First-principles data

With GGA-PBEsol, we obtain for a neutral missing Ga atom (site 3 of 8) in Ga8P3As4Sb [No. 6] (32-atom simulation cell, with respect to the elemental phases) (remark: doubtful) a formation energy of 2.5 eV.
With vdW-DF2, we obtain for a neutral O interstitial in BaRhBiO6 [P312] (27-atom cell, from the pure elements) (remark: doubtful: it includes the strain energy of another functional's geometry) a formation energy of 1.0 eV.
With r2SCAN+SOC, we obtain for a neutral missing Sr atom in SrMg2Y [No. 123] (32-atom simulation cell, with respect to the elemental phases) (remark: doubtful: it includes the strain energy of another functional's geometry) a formation energy of 1.8 eV.
With rev-vdW-DF2, we obtain for a neutral missing Se atom (site 1 of 4) in Zn2SSe [No. 8] (32-atom simulation cell, with respect to the elemental phases) (remark: doubtful: it includes the strain energy of another functional's geometry) a formation energy of 2.8 eV.
With r²SCAN, we obtain for the neutral O self-interstitial in SrPbTeO6 [No. 149] (27-atom simulation cell, with respect to the elemental phases) a formation energy of 1.4 eV.
Calculations on a neutral missing O atom (next to 2 Ga and 1 Ta) in GaTaO4 [No. 30] (24-atom simulation cell, with respect to the elemental phases) with MACE-MPA-0 (machine-learned potential) yield a formation energy of 5.0 eV.
Calculations on a neutral Mg-on-In antisite defect in Mg3Pd4In2 [No. 164] (36-atom simulation cell, with respect to the elemental phases) with r2SCAN+rVV10 yield a formation energy of 0.1 eV.
Calculations on a neutral missing Pt atom in Hf3Ti2Pt3 [No. 193] (32-atom simulation cell, with respect to the elemental phases) with r²SCAN yield a formation energy of 4.8 eV.
Calculations on neutral interstitial Ar in TlGaO2 [No. 46] (32-atom simulation cell, with respect to the elemental phases) with r²SCAN yield a formation energy of 3.9 eV.
With MACE-MPA-0+D3(BJ) (machine-learned potential), we obtain for a neutral S vacancy in Rb2Ni3S4 [Fmmm] (36-atom cell, from the pure elements) a formation energy of 2.5 eV.
Calculations on a neutral Sb vacancy (next to 10 Ti) in Ti10ZnSb5 [C2] (32-atom cell, from the pure elements) with PET-MAD-S 1.6 (machine-learned potential) yield a formation energy of 3.8 eV.
Calculations on neutral interstitial O in Ge4STe3 [No. 8] (32-atom simulation cell, with respect to the elemental phases) with optB86b-vdW (remark: doubtful: it includes the strain energy of another functional's geometry) yield a formation energy of -0.9 eV.
With optB86b-vdW, we obtain for a neutral Zr-on-Nb antisite defect in Zr3NbC2N2 [No. 166] (32-atom simulation cell, with respect to the elemental phases) (remark: doubtful: it includes the strain energy of another functional's geometry) a formation energy of -0.6 eV.
With HSE, we obtain for a neutral missing Pd atom (site 3 of 4) in Pd13Tl9 [No. 164] (44-atom simulation cell, Tl-rich chemical potentials) (remark: doubtful: it includes the strain energy of another functional's geometry) a formation energy of 0.6 eV.
Calculations on a neutral Zr-on-Ti antisite (site 5 of 5) in Zr2Ti6Si7Ge [Cm] (32-atom cell, from the pure elements) with GGA-PBEsol yield a formation energy of -0.3 eV.
Calculations on the neutral Ba self-interstitial in BaGa3Si [No. 107] (45-atom simulation cell, with respect to the elemental phases) with PET-OMAD-S (machine-learned potential) yield a formation energy of 3.2 eV.